Bi5Al2O12 [C2/m] by HSE06 → calculated band gap 0.00 eV
Hg3SnTe2F6 [P-3m1] by r2SCAN+rVV10 → electron density-of-states effective mass 0.76 m_0, electron effective density of states (Nc) at 300 K 1.7e+19 per cm³, energy separation between the two lowest conduction bands 1.01 eV, hole effective mass mh* 1.8 m_0, mdh* 6.5 m_0, Nv at 300 K 4.2e+20 per cm³
CaY₄Si₃O₁₃ [P6₃] by r2SCAN shifted to the HSE06 gap → optical absorption edge at 1 μm⁻¹ (direct transitions only) 7.06 eV, calculated excess of the optical onset over the energy gap 0.61 eV, optical absorption edge at 10 μm⁻¹ (direct transitions only) 7.39 eV, direct optical absorption coefficient α at λ = 589 nm 0.00 per μm, maximum theoretical PV efficiency for a 0.5-micrometer-thick absorber (direct absorption only) 0.0 %
Co₂N [Cmmm] by r2SCAN → highest spin moment in any atom-centred sphere 1.63 Bohr magnetons, relative energy of the lowest-lying non-altermagnetic spin structure (lowest altermagnet taken as zero) -111 meV per magnetic atom